Computed values

BLYP gives FeMn2CoAl2 (space group I4/mmm) (remark: doubtful: it includes the strain energy of another functional's geometry) a mixing enthalpy with respect to P4/mmm FeCo3Al2 and P4/mmm FeMn3Al2 of 42.38 meV/atom.